DFT results

| Compound | Symmetry | Case | Functional | Remark | Result |
|---|---|---|---|---|---|
| otherwise H-covered Si(001)-2×1 | - | reaction Ge2H5* + H* → GeH2* + GeH4(g) (elimination from an adsorbed fragment; the group's GeH3 leaves with the other site's H, and its Ge atom bonds to that site) at the two atoms of one dimer (Ge-Ge2H5 and Ge-H), 2.36 nm² cell | r2SCAN+rVV10 | other bonds change too | zero-point correction to the reaction energy to the separated products -0.08 eV |
| cuprite Cu2O | - | Ag_i | HSE06 | a lower state may be missing; a further charge may be stable; this method missed its lab check | upper limit of the stable charge-state range 1 e; lowest thermodynamically stable charge state 0.00 e |
| wurtzite AlN | - | Al_N, net magnetization 1 μB (q = -1), 0 μB (q = -2) | DD-r2SCAN + one-dimensional multiphonon theory with HSE06 coupling | other routes probably dominate; depends on where the coupling is taken; such values missed their lab check badly, and real capture can be far faster | electron capture cross section by direct multiphonon emission at 300 K for the defect in charge state -1 6.3e-22 cm² |
| hydroxylated α-cristobalite SiO2(101) (single silanols, 4.9 OH/nm²) | - | band of the O-H stretch of weakly hydrogen-bonded OH bonded to Hf and Si (one mode per cell) at the reacting site after the step O-HfCl3* + H2Se → O-HfCl2(SeH)* + HCl (earlier: HfCl4 binds at O-H and loses Cl as HCl), 1.6 nm² per periodic cell | r2SCAN+rVV10 | such values missed their lab check in r2SCAN+rVV10; the product may have lower forms; rough for a hydrogen-bonded group | 0→1 transition wavenumber (Morse oscillator estimate) 3358 cm⁻¹ |
| alpha-Al2O3 | R-3c | Mn_Al, charge 0, spin 2, about C1 symmetry, nucleus: Mn with 6 O at 1.88 to 2.08 Å, part of the defect and with the most spin | DD-PBE0 on HSE06 geometries | not checked against measurements | ⁵⁵Mn quadrupole coupling constant CQ 82.9 MHz |
| carbon-doped oxide (SiCOH) with one CH3 per Si (amorphous Si22C22O33H66 model) | - | reaction Si-CH3 + H2S → Si-SH + CH4 of one molecule with one Si-CH3 bond, one site picked for a low-lying TS, d(Si–C) = 1.84 Å, attacked Si bound to 3 O + 1 C, leaving C to 3 H + 1 Si, ∠Si–C–X = 111°, 111°, 112° | PBE0-D3(BJ) on r2SCAN+rVV10 geometries | barely checked against measurements; the glass is a bond-switching model; probably about 0.2 eV too low, to judge by coupled cluster on molecules | ΔE‡ (relative to the separated gas molecule and glass) 1.92 eV; barrier height from the molecule's lowest-energy configuration adjacent to the bond 2.39 eV |
| GaN/SiO2 heterostructure formed on the polar surfaces of GaN | - | O atom (bonded to 1 Si at 1.59 Å and 1 Ga at 1.79 Å with an angle of 121°; 3.0 Å from the defect's centre; 1.3 Å into the amorphous SiO2 from the interface at the N face (000-1) of GaN) at an N dangling bond (backed by three Ga) with O in place of the N (charge 0; 1.0 Å into the GaN from the interface at the N face (000-1) of GaN) in a stack | r2SCAN ΔSCF on HSE06 geometries | atoms' shifts narrowly missed their lab check; one small model of the interface | O 1s binding energy shift relative to the average inside the defect-free amorphous SiO2 -1.26 eV |
| cubic AlIr | Pm-3m | scandium diffusing by the vacancy mechanism, occupying the Ir lattice site, associated with a missing Ir atom | r2SCAN | not checked against measurements; the ideal crystal is unstable in this method; may not be converged with the cell's size | Eb(solute–vacancy), with Eb > 0 for attraction 0.34 eV |